Computed values

HSE06 ΔSCF on r²SCAN geometries predicts that a defect pair of a substitutional Sr impurity at the Zr site and a substitutional Cl impurity at the O site in monoclinic zirconium dioxide in P2₁/c (charge -1, on the O site with 3 Zr at 2.05 to 2.16 Å, atom: Zr with 6 O at 2.04 to 2.22 Å and 1 Cl at 2.48 Å, 2.5 Å from the defect) (remark: such values missed their lab check, which had only other elements) has a Zr 3d core-level shift (CLS) referenced to the ideal bulk crystal of -0.24 eV.
r²SCAN ΔSCF on HSE06 geometries gives a Zr atom (bonded to 6 O at 2.03 to 2.44 Å; 2.1 Å from the defect's centre; 4.8 Å into the amorphous Hf0.5Zr0.5O2 from the other interface) at an O vacancy (charge 0; 5.6 Å into the amorphous Hf0.5Zr0.5O2 from the interface) in a stack of amorphous SiO₂ capped with amorphous Hf₀.₅Zr₀.₅O₂ (remark: atoms' shifts narrowly missed their lab check; one small model of the interface; includes a wider rearrangement of the stack) a Zr 3d binding energy shift relative to the average inside the defect-free amorphous Hf₀.₅Zr₀.₅O₂ of -1.61 eV.